DFT results

At the rev-vdW-DF2 level, breakdown of CNCO already adsorbed on ruthenium (101̄5) into CN* and CO* (remark: this method missed its lab check; no saddle was found on the path) shows an E_max(proposed path) − E(adsorbed reactant) of 0.00 eV.
According to r²SCAN+rVV10, one Hf atom on a free-standing 1H-MoSe₂ monolayer with a top-bottom Se vacancy pair at the closest possible separation (remark: not checked against measurements; leaving the opening costs more) has a permeation barrier across the sheet, referenced to the landing site of 2.19 eV.
At the ωB97M-V//ωB97X-D3(BJ) level, gaseous Ni(C2H4)(CO)3 (name: tricarbonyl(ethylene)nickel) (remark: not checked against measurements; the double hybrid and the other functionals disagree) shows a vertical ionization energy of 7.70 eV and an IE_ad of 7.17 eV.
According to r²SCAN+rVV10, the reaction MoO2(acac)* + H2 → MoHO2* + Hacac on β-Si3N4(0001) with 6.0 OH and 6.0 NH per nm², carrying the product of O-H* + MoO2(acac)2 → O-MoO2(acac)* + Hacac (supercell area of 1.50 nm²) (remark: the slab has a lower form) has a product-state length of the newly formed Mo–H bond of 1.72 Å.
At the r²SCAN + a Boltzmann size-effect model level, L21 Cu₂ZrAl (single-crystalline, (110) top surface, in-plane current with I ⟂ [11̄0], specularity parameter p = 0 at all surfaces) (remark: not checked against measurements; its bulk resistivity comes from a calculation that missed its lab check) shows a line resistivity at 295 K (5 nm CD, aspect ratio 1) of 32.9 μΩ-cm, a line resistivity at 295 K (10 nm CD, aspect ratio 1) of 25.2 μΩ-cm and a line resistivity at 295 K (20 nm CD, aspect ratio 1) of 21.1 μΩ-cm.
According to HSE06 on r²SCAN geometries (VASP), Sn on Si's site at the triple Shockley stacking fault (5,3) on (0001) in SiC (space group P63mc) (4H polytype, Zhdanov numbers counted towards the Si face, charge 0) (remark: not checked against measurements) has a ΔE_seg = E(site nearest fault plane) − E(bulk hexagonal site) of 0.043 eV and a segregation energy E_seg for the most favorable site near the fault (referenced to the hexagonal site in the bulk, negative values indicate attraction) of -0.001 eV.
At the transition-state theory on rev-vdW-DF2//r²SCAN+rVV10 level, the etch step (*O)2Si(OH)2 + HF(g) → (*O)2SiF(OH) + H2O(g) (HF replacing OH, with a neighbouring group of the surface as the proton's relay) on α-quartz SiO2(0001) with 9.7 geminal silanols per nm² (1.44 nm² cell) (remark: r2SCAN+rVV10 missed its lab check on barriers; a lower path may exist) shows a base-10 logarithm of the forward rate per unoccupied site in s⁻¹, from the gas at 1 Torr, 25 °C of -9.8, a base-10 logarithm of the forward rate per unoccupied site in s⁻¹, from the gas at 1 Torr, 250 °C of -4.8, a base-10 logarithm of the forward rate per unoccupied site in s⁻¹, from the gas at 1 Torr, 600 °C of -2.1, a lg(k/s⁻¹) at 25 °C, reactant already adsorbed of -8.2, a lg(k/s⁻¹) at 250 °C, reactant already adsorbed of 0.5 and a lg(k/s⁻¹) at 600 °C, reactant already adsorbed of 5.0.
At the ωB97M-V/SMD//B3LYP-D4 level, the intermediate in the aqueous oxidation of the Si-Sn bond of SiH2(OH)-SnH3 (a cluster model of SiGeSn) by peracetic acid (3 further explicit waters, etchant at 1 mol/L, multistep oxidation; at this point: adduct) shows a Si-Sn Wiberg bond order (bond to the leaving group) of 0.86, an IAO-derived charge of the silicon center of 0.86 e and an IAO partial charge of the leaving tin atom of 0.38 e.
At the PBE0-D3(BJ)//ωB97X-D3(BJ) level, the gas-phase dissociation Mo(MeCp)(NO) → Mo(MeCp) + NO (remark: not checked against measurements; a ground state's spin is unsure) shows a bond cleavage energy at 0 K of 3.58 eV.
At the ωB97X-D3(BJ) level, gaseous AlMe2(CH2SiMe3)⁺ (doublet, cation of: dimethyl(trimethylsilylmethyl)aluminium) shows a zero point energy (ZPE) of 5.688 eV.
According to HSE06 on r²SCAN geometries, an In atom (bonded to 5 O; 2.58 Å from the defect) at interstitial H (charge -1; as a hydroxyl; nearest metals Zn at 2.4 Å, In at 2.6 Å, In at 2.6 Å, In at 2.9 Å and Zn at 3.2 Å) in amorphous InGaZnO4 of low density (4.75 g/cm³) (remark: such values missed their lab check, which had only other elements; a learned potential made the glass; it may ionize in a larger cell; metals trap two of the electrons, and in HSE06 such forms are almost never as stable as charge +1) has an indium-115 quadrupolar coupling C_Q of -174 MHz.
According to LAK on r²SCAN geometries, an O atom (bonded to 2 In, 1 Ga and 1 Zn at 1.98 to 2.21 Å) in a-In–Ga–Zn–O with cation ratio In:Ga:Zn = 4:2:3 (defect-free quenched configuration #4) (remark: such values missed their lab check; a learned potential made the glass) has a ¹⁷O quadrupole coupling C_Q (eQV_zz/h) of 1.85 MHz.